DFT results

* hydroxylated wurtzite ZnO(0001), with 5.6 bridging OH per nm², reaction O-H* + GaMe3 → O-GaMe2* + CH4 (first ligand exchange), 1.08 nm² cell: HSE06-D3(BJ)//r²SCAN+rVV10 (remark: r2SCAN+rVV10 missed its lab check on barriers; the polar slab has an unscreened field) transition state energy with respect to the isolated reactants -0.29 eV, reverse barrier height with respect to the products in their adsorbed state 1.92 eV
* clean ruthenium (0001) surface, reaction HfCp(NMe2)3 → Hf(C5H5)(NMe2)2* + NMe2* (HfCp(NMe2)3 = (cyclopentadienyl)tris(dimethylamido)hafnium) at a full inhibitor layer of diethyl sulfide (bound by Et2S → C2H5S* + C2H5*; 2.5 per nm²), 1.57 nm² cell: r²SCAN+rVV10 (remark: not checked against measurements; from a constrained structure, not a true saddle; the inhibitors move aside, over an unknown barrier) TS energy relative to separated reactants 1.61 eV, ETS − EIS, with the adsorbed state as initial state (IS) 2.51 eV, transition-state destabilization by the inhibitor (positive if raised), inhibited minus uninhibited surface at their respective best sites 4.09 eV
* clean tungsten (110) surface, reaction MoCl5 → MoCl4* + Cl* at a full inhibitor layer of butanethiol (bound by BuSH → C4H9* + S* + ½ H2; 2.7 per nm²), less one molecule per cell,, 1.48 nm² cell: optB88-vdW//r²SCAN+rVV10 (remark: not checked against measurements; an unconfirmed saddle) TS energy relative to separated reactants -4.60 eV, ETS − EIS, with the adsorbed state as initial state (IS) 0.54 eV, transition-state destabilization by the inhibitor (positive if raised), inhibited minus uninhibited surface at their respective best sites 1.39 eV
* bare TiN(100) surface, reaction [C4H10O3P]* + Ru(tmm)(CO)3 → [C4H10O3P]Ru(tmm)(CO)2* + CO (Ru(tmm)(CO)3 = tricarbonyl(trimethylenemethane)ruthenium) at a full inhibitor layer of butylphosphonic acid (bound by BuPO3H2 → PC4H10O3* + ½ H2; 5.6 per nm²), 1.78 nm² cell: rev-vdW-DF2//r²SCAN+rVV10 (remark: not checked against measurements; from a constrained structure, not a true saddle) TS energy relative to separated reactants 9.16 eV
* amorphous Al2O3 film surface with an areal OH density of 7.2/nm², reaction O-H* + MoO2Cl2 → O-MoO2Cl* + HCl at a full inhibitor layer of benzotriazole (bound by benzotriazole + OH* → C6H4N3* + H2O; 3.6 per nm²), less one molecule per cell,, 1.11 nm² cell: optB88-vdW//r²SCAN+rVV10 (remark: not checked against measurements; one patch of a glass that a learned potential made; the slab has a lower form) TS energy relative to separated reactants -0.42 eV, ETS − EIS, with the adsorbed state as initial state (IS) 0.95 eV, E(adsorbed products) − E(separated reactants) -0.63 eV, ΔE, separated reactants → separated products -0.34 eV
* Si27C18O45H54 model of organosilicate glass (SiCOH) with a methyl-to-silicon ratio of 2:3, reaction Si-CH3 + H2S → Si-SH + CH4 of one molecule with one Si-CH3 bond, at one 1.85 Å bond picked as typical, with the attacked Si bonded to 3 O and 1 C, and the leaving C to 3 H and 1 Si at angles of 108°, 112° and 113° to the bond: rev-vdW-DF2 on r²SCAN+rVV10 geometries (remark: barely checked against measurements; the glass is a bond-switching model; probably about 0.2 eV too low, to judge by coupled cluster on molecules) E(TS) − E(free molecule) − E(empty glass) 2.31 eV, barrier to reaction from the molecule's energetically most favourable state beside the bond 2.56 eV
* amorphous SiO2 film surface with an areal OH density of 4.1/nm², reaction [C2F3O2]* + MoO2Cl2 → Cl* + [C2F3O2]MoO2Cl at a full inhibitor layer of CF3COOH (bound by CF3COOH + OH* → C2O2F3* + H2O; 3.4 per nm²), less one molecule per cell,, 1.45 nm² cell: optB88-vdW//r²SCAN+rVV10 (remark: not checked against measurements; an unconfirmed saddle; one patch of a glass that a learned potential made; the slab has a lower form) TS energy relative to separated reactants 0.75 eV, ETS − EIS, with the adsorbed state as initial state (IS) 1.54 eV
* non-crystalline Si3N4 with 4.3 surface NH2 and 4.3 surface NH per square nanometer, reaction RuCpEt(CO)2 → RuC9H10O2* (in which the surface's Si-N bond parts; RuCpEt(CO)2 = dicarbonyl(cyclopentadienyl)(ethyl)ruthenium) at a full inhibitor layer of acetic acid (bound by AcOH + NH2* → C2H3O2* + NH3; 4.3 per nm²), less one molecule per cell,, 1.16 nm² cell: optB88-vdW//r²SCAN+rVV10 (remark: not checked against measurements; its edge-sharing tetrahedra may be unusually reactive; one patch of a glass that a learned potential made; the slab has a lower form) TS energy relative to separated reactants 0.49 eV, ETS − EIS, with the adsorbed state as initial state (IS) 1.51 eV, transition-state destabilization by the inhibitor (positive if raised), inhibited minus uninhibited surface at their respective best sites 0.26 eV, E(adsorbed products) − E(separated reactants) -0.90 eV
* hydroxylated m-ZrO2(-111) with 4.5 bridging OH/nm², reaction O-H* + HfCl4 → O-HfCl3* + HCl at a full inhibitor layer of butanethiol (bound by BuSH + OH* → C4H9S* + H2O; 3.0 per nm²), 1.33 nm² cell: optB88-vdW//r²SCAN+rVV10 (remark: not checked against measurements; from a constrained structure, not a true saddle; the products lie above the transition state) TS energy relative to separated reactants -1.22 eV, transition-state destabilization by the inhibitor (positive if raised), inhibited minus uninhibited surface at their respective best sites 0.89 eV
* clean copper (111) surface, reaction [C2H3O2]* + Ru(dmbd)(CO)3 → [C2H3O2]Ru(dmbd)(CO)2* + CO (Ru(dmbd)(CO)3 = tricarbonyl(2,3-dimethylbutadiene)ruthenium) at a full inhibitor layer of acetic acid (bound by AcOH → C2H3O2* + ½ H2; 6.7 per nm²), less one molecule per cell,, 1.48 nm² cell: optB88-vdW//r²SCAN+rVV10 (remark: not checked against measurements; an unconfirmed saddle) TS energy relative to separated reactants 1.20 eV, ETS − EIS, with the adsorbed state as initial state (IS) 1.98 eV
* Cl-terminated Si0.5Ge0.5(100)-(2×1) (one Cl per dimer atom), reaction Cl* + Si2H6 → SiH3* + SiH3Cl, 1.22 nm² cell: rev-vdW-DF2//r²SCAN+rVV10 (remark: r2SCAN+rVV10 missed its lab check on barriers; one random arrangement of the alloy) TS energy relative to separated reactants 1.40 eV
* amorphous Ta2O5 film surface with an areal OH density of 4.7/nm², reaction O-H* + Ru(tmm)(CO)3 → O-Ru(CO)3(tmm·H)* (Ru(tmm)(CO)3 = tricarbonyl(trimethylenemethane)ruthenium) at a full inhibitor layer of aniline (bound by aniline + OH* → C6H6N* + H2O; 3.9 per nm²), less one molecule per cell,, 1.27 nm² cell: ωB97M-V//r²SCAN+rVV10 (remark: not checked against measurements; one patch of a glass that a learned potential made; the slab has a lower form) TS energy relative to separated reactants 0.58 eV, ETS − EIS, with the adsorbed state as initial state (IS) 1.30 eV, transition-state destabilization by the inhibitor (positive if raised), inhibited minus uninhibited surface at their respective best sites 0.34 eV, E(adsorbed products) − E(separated reactants) -0.81 eV